Simulation summary

The Al_Si–Cl_C pair in 4H-SiC (4H polytype, charge +1, spin 1/2, on the hexagonal site of C and the hexagonal site of Si, about Cs symmetry, nucleus: Cl with 3 Si at 2.24 to 2.48 Å and 1 Al at 2.30 Å, part of the defect, 2.48 Å from the atom with the most spin) was studied in DFT-HSE06, where its ³⁵Cl nuclear quadrupole coupling constant e²qQ/h equals 12.5 MHz, its electric field gradient asymmetry parameter equals 0.86, its N↑ − N↓ in the atom's Voronoi cell equals 0.021 electrons, its s-orbital spin population in the atom's PAW sphere equals 0.007 electrons, its atomic p spin population ρp (PAW sphere) equals 0.005 electrons and its atomic d spin population ρd (PAW sphere) equals 0.003 electrons.

Within r2SCAN on HSE06 geometries, the Cl_O–Sc_Zr pair in baddeleyite (ZrO2) (charge +1, spin 1/2, on the O site with 3 Zr at a mean 2.09 Å, about C1 symmetry, nucleus: Cl with 3 O at 2.40 to 2.73 Å, 1 Sc at 2.41 Å and 3 Zr at 2.54 to 3.09 Å, part of the defect, 2.4 Å from the atom with the most spin) (remark: this charge is never the stable one; the sign means little, as η is near 1) is found to have a ³⁵Cl nuclear quadrupole coupling constant e²qQ/h of -16.0 MHz.